Simulation summary

crystal; case; functional; remark; result
In2O3 with an amorphous structure; "O atom (bonded to 3 In; 3.66 Å from the defect) at an O vacancy holding one H (charge +1; as H on metal; the missing O was bonded to 3 In; nearest metals In at 2.2 Å, In at 2.2 Å, In at 2.3 Å, In at 3.8 Å and In at 3.8 Å)"; HSE06 on r2SCAN geometries; "such values missed their lab check; a learned potential made the glass"; ¹⁷O quadrupolar coupling constant C_Q 4.74 MHz
amorphous 2:1:1 indium-gallium-zinc oxide; "O atom (bonded to 1 In, 1 Ga and 1 Zn; 3.99 Å from the defect) at interstitial H (charge +1; as a hydroxyl; nearest metals In at 2.6 Å, Ga at 2.6 Å, In at 2.6 Å, Ga at 2.6 Å and In at 2.9 Å)"; LAK on r2SCAN geometries; "such values missed their lab check; a learned potential made the glass; includes a lasting rearrangement of the glass; the sign means little, as η is near 1"; ¹⁷O quadrupolar coupling constant C_Q -4.85 MHz
InGaZnO4 with an amorphous structure; "O atom (bonded to 3 In and 1 Ga; 3.54 Å from the defect) at interstitial H (charge +1; as a hydroxyl; nearest metals Zn at 2.3 Å, Zn at 2.4 Å, Zn at 2.5 Å, In at 2.5 Å and In at 2.7 Å)"; r2SCAN meta-GGA; "such values missed their lab check; a learned potential made the glass"; "¹⁷O quadrupolar coupling constant C_Q 2.16 MHz; asymmetry η_Q of the quadrupole coupling tensor 0.51"
amorphous In-Zn mixed oxide with a molar In-to-Zn ratio of 1:5; "O atom (bonded to 1 In and 3 Zn; 3.96 Å from the defect) at an O vacancy holding two H (charge 0; as two H on metals; the missing O was bonded to 1 In and 3 Zn; nearest metals Zn at 2.0 Å, Zn at 2.1 Å, In at 2.4 Å, Zn at 2.6 Å and Zn at 2.6 Å)"; HSE06 on r2SCAN geometries; "such values missed their lab check; a learned potential made the glass"; ¹⁷O quadrupolar coupling constant C_Q 1.75 MHz
amorphous In-Zn mixed oxide with a molar In-to-Zn ratio of 2:1; O atom (bonded to 3 In at 2.06 to 2.11 Å), defect-free quenched configuration #1; r2SCAN meta-GGA; "such values missed their lab check; a learned potential made the glass; the sign means little, as η is near 1"; "¹⁷O quadrupolar coupling constant C_Q -4.24 MHz; asymmetry η_Q of the quadrupole coupling tensor 0.96"
Ga2O3 with an amorphous structure; "O atom (bonded to 4 Ga; 2.82 Å from the defect) at an O vacancy (charge +2; the missing O was bonded to 3 Ga; nearest metals Ga at 1.9 Å, Ga at 2.1 Å, Ga at 2.3 Å, Ga at 3.0 Å and Ga at 3.1 Å)"; HSE06 on r2SCAN geometries; "such values missed their lab check; a learned potential made the glass; includes a lasting rearrangement of the glass"; ¹⁷O quadrupolar coupling constant C_Q -3.77 MHz
amorphous 1:3:6 indium-gallium-zinc oxide; O atom (bonded to 1 Ga and 3 Zn at 1.87 to 2.21 Å), defect-free quenched configuration #3; r2SCAN meta-GGA; "such values missed their lab check; a learned potential made the glass; the sign means little, as η is near 1"; "¹⁷O quadrupolar coupling constant C_Q 3.28 MHz; asymmetry η_Q of the quadrupole coupling tensor 0.96"
amorphous In-Ga-Zn oxide (In:Ga:Zn = 3:1:2); O atom (bonded to 2 In and 1 Zn at 2.03 to 2.24 Å), defect-free, quenched sample 2; r2SCAN with semicore states; "such values missed their lab check; a learned potential made the glass"; ¹⁷O quadrupolar coupling constant C_Q -2.48 MHz